Calculated properties

collision-limit rate theory on ωB97M-V//ωB97X-D3(BJ) predicts that the gas-phase ligand exchange Cu(P(CH3)3)Cp + AlH3 → CuH(P(CH3)3) + AlH2Cp (remark: not checked against measurements; no saddle was found, and the real rate may be far lower; one step's saddle wasn't found in DFT) has an upper bound on log10(reaction probability per collision) at 200 °C (high-pressure limit) of -2.6, an upper bound on log10(reaction probability per collision) at 300 °C (high-pressure limit) of -1.9 and an upper bound on log10(reaction probability per collision) at 400 °C (high-pressure limit) of -1.5.

r²SCAN+rVV10 predicts that the etch step *Pd + *F → PdF(g) (the Pd is an adatom, and takes F from the terrace) on F-covered Pd(111) (1.0 F atoms per nm² on the terrace) (periodic surface cell, 1.05 nm² in area) (remark: not checked against measurements; a higher saddle may lie on the way; r2SCAN+rVV10's magnetism here may be an artefact; the open-shell product is less sure) has an Ea,overall (largest rise from any state to a later one, incl. desorption) of 3.02 eV.

ωB97M-V//ωB97X-D3(BJ) gives gaseous Mo(NH2)4 a ground-state multiplicity of 1.

r²SCAN+rVV10 predicts that one Cs atom on free-standing monolayer 1T-ZrS2 with one S vacancy in the upper face (where it lands from above) (remark: the spin state depends on the k-mesh) has a local magnetic moment on the Cs atom from Hirshfeld partitioning of 0.01 Bohr magnetons and a total magnetic moment of 1 Bohr magnetons.

PBEsol gives the band of the torsion of OH bonded to Hf (the higher in wavenumber of 2 such; one mode per cell) at the reacting site before the step O-HfCl(OH)2* + H2O → O-Hf(OH)3* + HCl (earlier: HfCl4 binds at O-H and loses Cl as HCl, then H2O replaces the grafted group's Cl with OH, releasing HCl (twice)) on OH-terminated α-cristobalite SiO₂(101) with 4.9 single Si-OH groups per nm² (computational cell 1.6 nm² in area) (remark: such values missed their lab check in r2SCAN+rVV10; less sure, as it couples to atoms that were held) an ω_harm of 436 cm-1.

rev-vdW-DF2 predicts that the reaction Rh(acac)3* + O* → Rh(CH3C(O)CHC(CH2)O)(acac)2* + OH* on Rh(211) precovered with 5.6 O per nm² (1.78 nm² cell, acac: acetylacetonate) (remark: this method missed its lab check on clean surfaces' barriers; the clean surface's cell may differ in width) has an ETS(covered) − ETS(clean), both relative to the gas phase of 2.16 eV.

PBEsol gives RhAl (CsCl prototype), Σ3 (112)[1-10] symmetric tilt grain boundary, Zr on Rh site (A = 0.87 nm² per solute) (remark: not checked against measurements) a solute-induced change in the work of separation per solute atom in the Rice-Wang model, lowest-energy site on either fracture surface (negative = embrittling) of -1.64 eV.

BEEF-vdW on rev-vdW-DF2 geometries predicts that an ordered monolayer of the amine C8H19N (R-NH2 → RNH2*, R = octyl) on theta-TaN(0001) terminated by Ta (coverage 4.48 molecules nm⁻², 1 per surface cell) (remark: not checked against measurements; the uncoated surface has a lower, rebuilt form) has a reaction energy per molecule relative to the uncoated surface and gas-phase molecules (negative = favorable) of -1.33 eV.

PW6B95-D3(BJ)//ωB97X-D3(BJ) predicts that the post-reaction complex for the gas-phase ligand metathesis W(CH₃)₆ + BH₃ → WH(CH₃)₅ + BH₂CH₃ (multiplicity = 1) (remark: not checked against measurements) has an enthalpy change from the free reactants at 298 K of -156.2 kJ/mol.

RPBE//rev-vdW-DF2 gives atomic Si adsorbed on Ni-terminated δ-Ni2Si(100) (axes b < a < c) precovered with 15.3 Si per nm² (1.05 nm² cell) (remark: the same calculation in rev-vdW-DF2 missed its lab check on clean surfaces; the surface itself rearranges) a change in adsorbate binding energy from the clean surface (positive = weakened, negative = strengthened) of 0.86 eV.

HSE06+D3(BJ) predicts that V_O near the a-Al₂O₃/1L-WSe₂ interface (distance to interface 2 = 5.5 Å, in a-Al₂O₃, Al coordination number 3) (remark: one site in one model; one charge is only metastable; includes a wider rearrangement of the stack; an unsure charge correction; a lower structure may be missing; this method missed its lab check) has a Fermi level at the +2/+1 charge-state crossover, relative to the monolayer WSe₂ VBM of 2.06 eV, an EC − ε(+2/+1) for monolayer WSe₂ of -0.31 eV, a thermodynamic charge-state transition energy (+2/+1) measured from the valence band top of amorphous Al₂O₃ of 4.37 eV and an Ec − E(+2/+1), amorphous Al₂O₃ of 1.07 eV.

r²SCAN-D4//ωB97X-D3(BJ) gives the gas-phase ligand-exchange reaction MoO₂I₂ + TiCl₄ → MoO₂ClI + TiCl₃I (remark: not checked against measurements) an enthalpy of reaction at 298 K of 9.9 kJ/mol.